According to DD-PBE0 on HSE06 geometries, Ge incorporated on the Al sublattice (GeAl) in alpha-aluminium oxide (charge 0, spin 1/2, about C3 symmetry, nucleus: Al with 6 O at 1.85 to 1.97 Å, 3.59 Å from the atom with the most spin, mean of 3 alike) (remark: this charge is never the stable one) has a ²⁷Al quadrupolar coupling constant of 2.31 MHz and a site spin magnetisation (Voronoi-cell integration) of 0.002 electrons.
According to DD-PBE0 on HSE06 geometries, Al on the N site (AlN) in AlN (aluminium nitride) (charge +3, spin 1/2, about C1 symmetry, nucleus: Al with 2 N at 2.00 to 2.08 Å and 4 Al at 2.31 to 2.61 Å, part of the defect and with the most spin) (remark: this charge is never the stable one) has a ²⁷Al quadrupolar coupling constant of 15.9 MHz and a site spin magnetisation (Voronoi-cell integration) of 0.345 electrons.
According to HSE, Al on Hf's site next to N on O's site in monoclinic HfO2 [P21/c] (charge -1, spin 1/2, on the O site with 3 Hf at a mean 2.08 Å, about C1 symmetry, nucleus: Al with 5 O at 1.85 to 2.12 Å and 1 N at 1.99 Å, part of the defect, 1.99 Å from the atom with the most spin) (remark: this charge is never the stable one) has a ²⁷Al quadrupolar coupling constant of 4.62 MHz, a η of 0.64, a site spin magnetisation (Voronoi-cell integration) of -0.004 electrons, a l = 0 projected spin population in the atom's PAW sphere of -0.004 electrons and a net p-electron spin within the atom's projector augmented-wave sphere of -0.004 electrons.
At the PBEsol on HSE06 geometries level, the Al-F pair (Al_Ga–F_i) in InGaZnO4 (indium gallium zinc oxide) [#10] (Ga and Zn ordered in rows, charge +2, spin 3/2, about C1 symmetry, nucleus: Al with 5 O at 1.82 to 1.96 Å and 1 F at 1.84 Å, part of the defect, 1.96 Å from the atom with the most spin) shows a ²⁷Al quadrupolar coupling constant of 5.76 MHz and a site spin magnetisation (Voronoi-cell integration) of -0.005 electrons.
At the DD-PBE0 on HSE06 geometries level, the Al-N pair (Al_Ga–N_i) in GaN (gallium mononitride) (charge 0, spin 1/2, about C1 symmetry, nucleus: Al with 5 N at 1.85 to 2.15 Å, part of the defect, 1.85 Å from the atom with the most spin) shows a ²⁷Al quadrupolar coupling constant of 9.51 MHz and a site spin magnetisation (Voronoi-cell integration) of 0.008 electrons.
At the PBEsol on HSE06 geometries level, the Al-N pair (AlSi–NO) in α-quartz silicon(IV) oxide (charge 0, spin 1, about C1 symmetry, nucleus: Al with 3 O at 1.69 to 1.70 Å and 1 N at 1.93 Å, part of the defect, 1.93 Å from the atom with the most spin) shows a ²⁷Al quadrupolar coupling constant of 15.2 MHz and a site spin magnetisation (Voronoi-cell integration) of -0.003 electrons.